DFT results

uncovered (111) face of CoSi₂ with a terminal silicon–cobalt–silicon trilayer, surface Co atom (bonded to 7 Si, and to C of the adsorbate; 0.3 Å below the adsorbate-free surface's top heavy atom) beside reacted COS (split into CO (on Co) and S (on Co and Si)), surface coverage 0.91 nm⁻²; r²SCAN+rVV10 (remark: other products may be lower); shortest bond length Co-Si 2.31 Å; longest bond length Co-Si 2.60 Å; bond length Co-C (to the adsorbate) 1.74 Å